DFT results

aqueous cleavage of the Si-O bond of SiH(SiH3)2-OH (a cluster model of silicon) by F⁻, 3 extra explicit H2O, [etchant] = 1 M, associative pathway / LC-ωPBE-D3(BJ)/SMD//B3LYP-D4 (remark: this method missed its lab check) / Gibbs energy barrier at 25 °C (largest rise from the reactants or any minimum reached first) 89.4 kJ/mol / log10 of the Eyring rate per bond in s⁻¹ (25 °C, 1 mol/L of etchant) -2.9
the aqueous cleavage of the Y-O bond of YF2(H2O)-OY(OH)2(H2O) (a cluster model of Y2O3) by HF, 3 further explicit waters, etchant at 1 mol/L, a path on which the metal first binds the new group / LC-ωPBE-D3(BJ)/SMD//B3LYP-D4 (remark: this method missed its lab check; the metal has fewer neighbors than in many solids, so may react far more easily than its film; the metal may hold too few waters; ωB97M-V's barriers on metals are below measured ones; forms with a further bridge, which can be much lower, were left out) / Gibbs energy barrier at 25 °C (largest rise from the reactants or any minimum reached first) 42.4 kJ/mol / log10 of the Eyring rate per bond in s⁻¹ (25 °C, 1 mol/L of etchant) 5.4
Si–O bond cleavage in Si(OSiH3)F2-OSiH3 (a cluster model of SiO2) by HF in aqueous solution, 1 further explicit water, etchant at 1 mol/L, associative path / LC-ωPBE-D3(BJ)/SMD//B3LYP-D4 (remark: this method missed its lab check) / Gibbs energy barrier at 25 °C (largest rise from the reactants or any minimum reached first) 53.6 kJ/mol / log10 of the Eyring rate per bond in s⁻¹ (25 °C, 1 mol/L of etchant) 3.4
bond-cleaving attack of HF, accompanied by H3PO4, on the Si–N bond of the Si3N4 cluster model Si(NH2)3-N(SiH3)2 in water, reactants plus 3 explicit H2O, preformed etchant complex conc. 1 M, associative mechanism, alt. to lowest path found / ωB97M-V/SMD//B3LYP-D4 (remark: this method missed its lab check; ωB97M-V's Si-N barriers are far below those from measured etch rates) / Gibbs energy barrier at 25 °C (largest rise from the reactants or any minimum reached first) 121.3 kJ/mol
aqueous cleavage of the P-O bond of [PH(O)2-OCH2CH3]⁻ by acid hydrolysis with H3O⁺, direct mechanism with no adduct intermediate, 3 additional explicit waters, etchant concentration 1 mol/L / ωB97M-V/C-PCM//B3LYP-D4 (remark: this method missed its lab check) / Gibbs energy barrier at 25 °C (largest rise from the reactants or any minimum reached first) 100.2 kJ/mol / log10 of the Eyring rate per bond in s⁻¹ (25 °C, 1 mol/L of etchant) -4.8
B–O bond cleavage in the borosilicate glass cluster model [B(OH)2F-OSiH3]⁻ by OH⁻ in aqueous solution, microsolvated by 3 additional H2O, c(etchant) = 1 mol/L, dissociative path / PBE0-D3(BJ)/SMD//B3LYP-D4 (remark: this method missed its lab check; continuum solvation is poor at so high a charge) / Gibbs energy barrier at 25 °C (largest rise from the reactants or any minimum reached first) 74.2 kJ/mol / log10 of the Eyring rate per bond in s⁻¹ (25 °C, 1 mol/L of etchant) -0.2
aqueous-phase H3PO4 attack cleaving the Hf–N linkage of the Hf(OH)3-NHHf(OH)3 cluster representing an oxidized hafnium nitride surface, explicit solvation by 3 further H2O, 1 mol dm⁻³ etchant, mechanism in which the metal first coordinates the new ligand / ωB97M-V/C-PCM//B3LYP-D4 (remark: this method missed its lab check; rough, as its top isn't a saddle; the metal has fewer neighbors than in many solids, so may react far more easily than its film; the metal may hold too few waters; ωB97M-V's barriers on metals are below measured ones; forms with a further bridge, which can be much lower, were left out) / Gibbs energy barrier at 25 °C (largest rise from the reactants or any minimum reached first) 71.9 kJ/mol / log10 of the Eyring rate per bond in s⁻¹ (25 °C, 1 mol/L of etchant) 0.2
aqueous cleavage of the Si-O bond of Si(CH2CH2CF3)(OH)2-OSiH3 (a cluster model of a low-k film or a silane's monolayer) by F⁻, 3 extra explicit H2O, [etchant] = 1 M, associative pathway / ωB97M-V/SMD//B3LYP-D4 (remark: this method missed its lab check) / Gibbs energy barrier at 25 °C (largest rise from the reactants or any minimum reached first) 64.1 kJ/mol / log10 of the Eyring rate per bond in s⁻¹ (25 °C, 1 mol/L of etchant) 1.6 / log10 of the second-order Eyring rate constant per bond in L mol⁻¹ s⁻¹ (25 °C, dilute limit) 1.6
HF2⁻-mediated Si–O bond scission in the SiO2 model cluster SiF3-OSi(OH)F2 in water, 3 extra explicit H2O, [etchant] = 1 M, associative pathway / r2SCAN-D4/SMD//B3LYP-D4 (remark: this method missed its lab check) / Gibbs energy barrier at 25 °C (largest rise from the reactants or any minimum reached first) 19.8 kJ/mol / log10 of the Eyring rate per bond in s⁻¹ (25 °C, 1 mol/L of etchant) 9.3
the aqueous cleavage of the Si-Si bond of SiH2(OH)-Si(OH)3 (a cluster model of silicon) by water, 3 further explicit waters, in pure water, associative path / ωB97M-V/C-PCM//B3LYP-D4 (remark: this method missed its lab check) / Gibbs energy barrier at 25 °C (largest rise from the reactants or any minimum reached first) 115.9 kJ/mol / log10 of the Eyring rate per bond in s⁻¹ (25 °C, in pure water) -7.5
Si–N bond-breaking reaction between H2PO4⁻ and a cluster mimicking silicon nitride (Si(NH2)3-NH2) under aqueous conditions, 3 extra explicit H2O, [etchant] = 1 M, associative pathway / PBE0-D3(BJ)/SMD//B3LYP-D4 (remark: this method missed its lab check; ωB97M-V's Si-N barriers are far below those from measured etch rates) / Gibbs energy barrier at 25 °C (largest rise from the reactants or any minimum reached first) 30.0 kJ/mol / log10 of the Eyring rate per bond in s⁻¹ (25 °C, 1 mol/L of etchant) 7.5
Si–H bond-breaking step for Si(OSiH3)3-H + H3PO4 in aqueous solution (Si native oxide cluster model), 3 extra explicit H2O, [etchant] = 1 M, associative pathway / r2SCAN-D4/SMD//B3LYP-D4 (remark: this method missed its lab check) / Gibbs energy barrier at 25 °C (largest rise from the reactants or any minimum reached first) 87.0 kJ/mol / log10 of the Eyring rate per bond in s⁻¹ (25 °C, 1 mol/L of etchant) -2.4